{"compound": "amorphous Al₂O₃ film surface with an areal OH density of 7.2/nm²", "system": "reaction O-H* + MoO2(acac)2 → O-MoO2(acac)* + Hacac (MoO2(acac)2 = bis(acetylacetonato)dioxomolybdenum) at a full inhibitor layer of (dimethylamino)trimethylsilane (bound by SiMe3(NMe2) + H* → SiC3H9* + C2H7N; 2.7 per nm²), less one molecule per cell,, 1.11 nm² cell", "method": "HSE06-D3(BJ)//r2SCAN+rVV10", "remark": "not checked against measurements; crowded by its periodic images; one patch of a glass that a learned potential made; the slab has a lower form", "activation barrier (from the adsorbed state) [eV]": 0.97}
{"compound": "clean c-TaN(100), distorted", "system": "reaction Mo(PhEt)2 → C16H19Mo* + H* (by C-H scission, with the H going to the surface's N; Mo(PhEt)2 = bis(ethylbenzene)molybdenum), 1.54 nm² cell", "method": "optB88-vdW//r2SCAN+rVV10", "remark": "r2SCAN+rVV10 missed its lab check on barriers; a higher saddle may lie on the way; a structure isn't fully relaxed; its electronic state is in doubt; the adsorbed molecule has a nearly broken bond; the ideal slab's distortion is peculiar to this cell", "activation barrier (from the adsorbed state) [eV]": 0.71}
{"compound": "bare W(110)", "system": "reaction [C6H5N]H* + Mo(NMe2)4 → [C6H5N]Mo(NMe2)3* + HNMe2 (Mo(NMe2)4 = tetrakis(dimethylamido)molybdenum) at a full inhibitor layer of aniline (bound by aniline → C6H6N* + ½ H2; 2.7 per nm²), less one molecule per cell,, 1.48 nm² cell", "method": "r2SCAN+rVV10", "remark": "not checked against measurements; its electronic state is in doubt", "activation barrier (from the adsorbed state) [eV]": 1.01}
{"compound": "α-cristobalite SiO2(101) with 4.9 single silanols per nm²", "system": "reaction Mo(PhEt)2 → Mo(PhEt)* + PhEt (Mo(PhEt)2 = bis(ethylbenzene)molybdenum), 1.63 nm² cell", "method": "rev-vdW-DF2//r2SCAN+rVV10", "remark": "r2SCAN+rVV10 missed its lab check on barriers; a lower path may exist; the products lie above the transition state", "activation barrier (from the adsorbed state) [eV]": 2.43, "transition-state energy (relative to the separated reactants) [eV]": 1.56}
{"compound": "Mo(110) (clean surface)", "system": "reaction Hf(MeCp)2Me2 → Hf(MeCp)2Me* + Me* (Hf(MeCp)2Me2 = dimethylbis(methylcyclopentadienyl)hafnium), 1.12 nm² cell", "method": "rev-vdW-DF2//r2SCAN+rVV10", "remark": "r2SCAN+rVV10 missed its lab check on barriers; from a constrained structure, not a true saddle; the adsorbed molecule has a nearly broken bond", "activation barrier (from the adsorbed state) [eV]": 0.91}
{"compound": "hydroxylated monoclinic HfO2(-111), with 2.3 terminal OH and 2.3 bridging OH per nm²", "system": "reaction Hf(NEtMe)4 → Hf(NEtMe)3* + NEtMe* (with further changes of bonds; Hf(NEtMe)4 = tetrakis(ethylmethylamido)hafnium), 1.31 nm² cell", "method": "r2SCAN+rVV10", "remark": "this method missed its lab check on barriers; crowded by its periodic images", "activation barrier (from the adsorbed state) [eV]": 0.74, "transition-state energy (relative to the separated reactants) [eV]": -1.76}
{"compound": "Ru(0001) (clean surface)", "system": "reaction Rh(acac)3 → Rh(acac)2* + acac* (Rh(acac)3 = tris(acetylacetonato)rhodium), 1.57 nm² cell", "method": "r2SCAN+rVV10", "remark": "this method missed its lab check on barriers; crowded by its periodic images; from a constrained structure, not a true saddle; the adsorbed molecule has a nearly broken bond", "activation barrier (from the adsorbed state) [eV]": 1.05}
{"compound": "amorphous MoO3 with 4.1 OH per nm² (a model of molybdenum's native oxide), carrying the product of MoOCl4 → MoOCl3* + Cl*", "system": "reaction MoOCl3* + H2 → MoHOCl2* + HCl, 1.46 nm² cell", "method": "r2SCAN+rVV10", "remark": "not checked against measurements; a higher saddle may lie on the way; a lower path may exist; one patch of a glass that a learned potential made; the precursor's own reaction is doubtful", "activation barrier (from the adsorbed state) [eV]": 1.34, "transition-state energy (relative to the separated reactants) [eV]": 1.31}
{"compound": "Si(100)-(2×1):H with one H per dimer atom", "system": "reaction Hf(OiPr)4 → HfC12H28O4(H)* (in which the surface's Si-H bond parts, with what it took from the surface in brackets; Hf(OiPr)4 = tetraisopropoxohafnium), 2.36 nm² cell", "method": "HSE06-D3(BJ)//r2SCAN+rVV10", "remark": "r2SCAN+rVV10 missed its lab check on barriers", "activation barrier (from the adsorbed state) [eV]": 0.98, "transition-state energy (relative to the separated reactants) [eV]": 0.04}
{"compound": "(0001)-oriented wurtzite ZnO with a hydroxyl-terminated surface carrying 5.6 bridged OH groups/nm²", "system": "reaction O-H* + Ru(EtCp)2 → O-Ru(EtCp)* + EtCpH (Ru(EtCp)2 = bis(ethylcyclopentadienyl)ruthenium), 1.08 nm² cell", "method": "rev-vdW-DF2//r2SCAN+rVV10", "remark": "r2SCAN+rVV10 missed its lab check on barriers; a higher saddle may lie on the way; the polar slab has an unscreened field", "activation barrier (from the adsorbed state) [eV]": 1.87, "transition-state energy (relative to the separated reactants) [eV]": 1.02}
{"compound": "TiN (100), bare", "system": "reaction NiCp2 → C10H9Ni* + H* (by C-H scission, with the H going to the surface's N; NiCp2 = bis(cyclopentadienyl)nickel), 1.16 nm² cell", "method": "RPBE//r2SCAN+rVV10", "remark": "r2SCAN+rVV10 missed its lab check on barriers; a higher saddle may lie on the way; a lower path may exist; the adsorbed molecule has a nearly broken bond", "activation barrier (from the adsorbed state) [eV]": 1.42}
{"compound": "O-Ru(C₅H₅)(CO)₂*-bearing amorphous Ta₂O₅ (4.7 OH per nm²) from O-H* + Ru(C5H5)(C2H5)(CO)2 → O-Ru(C₅H₅)(CO)₂* + C₂H₆", "system": "reaction Ru(C5H5)(CO)2* + H2 → RuH(C5H5)(CO)2* + H* (with that H on an atom that held the fragment, and then RuC7H6O2 leaves to the gas), 1.27 nm² cell", "method": "rev-vdW-DF2//r2SCAN+rVV10", "remark": "not checked against measurements; one patch of a glass that a learned potential made; the slab has a lower form", "activation barrier (from the adsorbed state) [eV]": 1.27, "transition-state energy (relative to the separated reactants) [eV]": 1.20, "reaction energy (from the separated reactants to the adsorbed products) [eV]": -0.47, "reaction energy (from the separated reactants to the separated products) [eV]": 0.43, "desorption energy of the gaseous product [eV]": 0.89}